First-principles data

Formula & System & Functional & Remark & +4/+2 transition level above the VBM of bixbyite In$_2$O$_3$ [eV] \\
\hline
an O vacancy with added 2 H near the interface of amorphous Al2O3 on bixbyite In2O3(001) & 5.2 Å into the amorphous Al2O3 from interface 1 & HISS & one site in one model; the passivant doesn't stay bonded at the defect; includes a wider rearrangement of the stack; the same calculation in HSE06 missed its lab check & 2.95 \\